Simulation summary

Q: What does r2SCAN give for Cu at the Σ3 (112)[1-10] symmetric tilt grain boundary in bcc W (substituting on the most compressed W site, one solute atom per 0.74 nm²) (remark: this method missed its lab check)?
A: The segregation energy from a substitutional site in bulk W (negative if bound) is 0.06 eV.